At the DFT (PBEsol) level, Cu substituting for Mg in MgIn2 (C2/c) (1 in 8) shows a lattice constant a of 6.416 Å, a lattice constant b of 6.408 Å, a lattice constant c of 13.83 Å, a mean distance from the doped site to its 12 nearest neighbours of 3.133 Å and a change in volume per atom of -2.057 %.
According to hybrid DFT (HSE06), vanadium at the Ti position in tetragonal Zr2TiC3 (I4/mmm) (1 in 5) has a substitution energy of 1.3 eV.
According to r2SCAN+rVV10, trigonal SnPbGeBr6 (P312) has a bulk modulus of 17 GPa.
At the DFT (r2SCAN) level, an orthorhombic NbVMo3(001) slab (Cmcm) (8.8 Å film) shows a density of states within about 0.2 eV of the Fermi level of 0.713 states/eV per atom.
At the DFT (r2SCAN) level, Ru at the Rh position in rhombohedral RhFeNi2O6 (R3) (1 in 4) (remark: doubtful) shows a lattice constant a of 4.993 Å, a lattice constant c of 13.59 Å, a mean distance from the doped site to its 6 nearest neighbours of 1.965 Å and a change in volume per atom of 0.562 %.
According to vdW-DF2, tetragonal PdPt3S4 (P42/m) has a computed widest gap near the Fermi level of 0.263 eV and a computed gap between filled and empty levels of 0.263 eV.
At the PET-OMAD-S+D3(BJ) (machine-learned potential) level, cubic LiZrPtGa (F-43m) shows a shear modulus (Hill average) of 62.29 GPa, a Young's modulus (Hill average) of 164.0 GPa, an elastic constant C11 of 190.5 GPa, an elastic constant C12 of 127.9 GPa, an elastic constant C44 of 98.51 GPa and a Poisson's ratio (Hill average) of 0.316.
At the DFT (PBEsol) level, Co at the Hf position in t-HfO2 (12.5% Co) shows a net spin moment of the cell of 5 μB and a largest spin moment on one atom of 3.036 μB.
At the r2SCAN+D3(BJ) level, a neutral Nb vacancy (site 2 of 2) in Nb2MoVS8 (Pmm2) (24-atom cell) shows a mean outward shift of the defect site's first shell of neighbours of -0.084 Å and a largest shift of a host atom of 0.525 Å.
At the hybrid DFT (HSE06) level, a (10-10)-oriented film of Ba2LaAg6 (about 7 Å thick ({11-20} on the underlying hexagonal axes)) shows a work function of 2.8 eV.
According to DFT (PBEsol), an orthorhombic In5As4Sb(100) slab (Imm2) (6.6 Å film) has a surface energy of 0.5 J/m².
According to DFT (r2SCAN), tetragonal Y4NbN5 (I4) has a density of states within about 0.2 eV of the Fermi level of 0.282 states/eV per atom.
At the DFT (LDA) level, Ba4Sr4Ge4AsSe15 (Cm) (remark: doubtful: the moment doesn't fit the electron count, so bands are partly filled on this k-mesh) shows a largest spin moment on one atom of 0.203 μB.
According to DFT (PBEsol), rhombohedral Be3ZnTeS3 (R3m) has a volume of 17 Å³ per atom.
According to BLYP, orthorhombic In8Bi7P (Imm2) (remark: doubtful: it includes the strain energy of another functional's geometry) has a formation energy of 0.0 eV per atom.
According to optB86b-vdW, a neutral S-on-Se antisite (site 2 of 4) in Ge6SSe4Te (P3m1) (36-atom cell, from the pure elements) (remark: doubtful: it includes the strain energy of another functional's geometry) has a formation energy of -0.2 eV.
At the DFT (PBEsol) level, the (100) surface of Rb2NaHgF6 (I4/m) (12.3 Å film) shows a density of states within about 0.2 eV of the Fermi level of 0.886 states/eV per atom.
At the DFT (r2SCAN) level, triclinic Ti5N2 (P-1) shows a lattice constant a of 4.997 Å, a lattice constant b of 5.723 Å and a lattice constant c of 7.080 Å.
According to DFT (r2SCAN), a cubic RuH(110) slab (Fm-3m) (7.0 Å film) has a distance between the film's outermost nuclei of 5.645 Å and a shortest distance between two atoms of 1.888 Å.
At the DFT (PBEsol) level, BaSrCu2Ge6 (Amm2) shows a density of states within about 0.4 eV of the Fermi level of 0.245 states/eV per atom, a shear modulus (Hill average) of 39.09 GPa, a Young's modulus (Hill average) of 99.18 GPa, a highest zone-centre vibration of the computed cell of 217.0 cm⁻¹, an energy of mixing from SrCuGe3 and BaCuGe3 in the I4mm structure of 1.477 meV/atom and a Poisson's ratio (Hill average) of 0.269.
According to PET-OMat-S (machine-learned potential), monoclinic Ta2Pt4Ni3 (C2/m) has a shear modulus (Hill average) of 88.07 GPa, a Young's modulus (Hill average) of 235.6 GPa, a Poisson's ratio (Hill average) of 0.337, a longitudinal speed of sound in a polycrystal of 4.604 km/s, a transverse speed of sound in a polycrystal of 2.281 km/s and an elastic Debye temperature of 313.5 K.
At the SOGGA level, a hexagonal Hf3Rh2NiGa3(10-10) slab (P-62m) (18.4 Å film) shows a density of states within about 0.2 eV of the Fermi level of 0.603 states/eV per atom.
At the MACE-MPA-0 (machine-learned potential) level, the (100) surface of MgAg2TiSe4 (I-4) (14.8 Å film) shows a surface energy of 0.3 J/m².
According to DFT (PBEsol), a neutral Sn vacancy (3-fold site) in monoclinic PbSn2ZnS4 (Cm) (32-atom cell) has a computed gap between filled and empty levels of 0.000 eV.
According to WC, a (001)-oriented film of BaNiGe (about 8 Å thick (on the ordered crystal's own axes), with Sn for the outermost Ge) has a work function of 3.9 eV.
According to DFT (PBEsol), a rhombohedral KTlCl2(11-20) slab (R3m) (6.5 Å film) has a computed band gap of 3.6 eV.
At the hybrid DFT (HSE06) level, a tetragonal SrCuSeF(100) slab (P4/nmm) (4.0 Å film) shows an electron affinity of 2.6 eV.
According to MACE-MPA-0 (machine-learned potential), Pd at the Sn position in chalcopyrite ZnSnAs2 (1 in 8) has a substitution energy of 0.9 eV.
At the DFT (r2SCAN) level, a tetragonal V2Au3(110) slab (P4/nmm) (4.6 Å film) (remark: not the ground state; doubtful: the cells may be in different spin or electronic states, so their differences needn't come from the stated change) shows a density of states within about 0.2 eV of the Fermi level of 0.640 states/eV per atom and a spin polarisation near the Fermi level of 7.23 %.
According to DFT (PBEsol), a (100) film of Mn2Ga5 (about 9 Å thick, with Al for the outermost Ga) has a work function of 4.2 eV.
At the hybrid DFT (HSE06) level, a (110)-oriented film of Ti2MoAl (about 14 Å thick, with Ta for the outermost Ti) shows a computed band gap of 0.0 eV.
At the BEEF-vdW level, a tetragonal LaTa2Fe3(110) slab (P4/mmm) (10.7 Å film) shows a density of states within about 0.2 eV of the Fermi level of 1.117 states/eV per atom, a spin polarisation near the Fermi level of -35.48 % and a largest spin moment on one atom of 1.792 μB.